Calculated properties

1. WC in P-6m2, dissolved In, rich limits set by the pure elements or spontaneous vacancies, ignoring other compounds: r2SCAN (remark: this method missed its lab check; this route is in doubt) equilibrium activation energy of diffusion by C vacancies, from its most stable site (W-rich) 9.75 eV, equilibrium activation energy of diffusion by C vacancies, from its most stable site (C-rich) 11.14 eV
2. ZrC in Fm-3m, dissolved Os, rich limits set by the pure elements or spontaneous vacancies, ignoring other compounds: PBEsol on r²SCAN geometries (remark: the same calculation in r2SCAN missed its lab check) equilibrium activation energy of diffusion by C vacancies, from its most stable site (Zr-rich) 4.37 eV, equilibrium activation energy of diffusion by C vacancies, from its most stable site (C-rich) 7.27 eV
3. cubic HfC in Fm-3m, silver impurity atoms dissolved, rich limits set by the pure elements or spontaneous vacancies, ignoring other compounds: r2SCAN (remark: this method missed its lab check) equilibrium activation energy of diffusion by C vacancies, from its most stable site (Hf-rich) 3.77 eV, equilibrium activation energy of diffusion by C vacancies, from its most stable site (C-rich) 5.21 eV
4. hexagonal MoC in P-6m2, zinc impurity atoms dissolved, rich limits set by the pure elements or spontaneous vacancies, ignoring other compounds: optB86b-vdW on r²SCAN geometries (remark: the same calculation in r2SCAN missed its lab check) equilibrium activation energy of diffusion by C vacancies, from its most stable site (Mo-rich) 4.32 eV, equilibrium activation energy of diffusion by C vacancies, from its most stable site (C-rich) 5.67 eV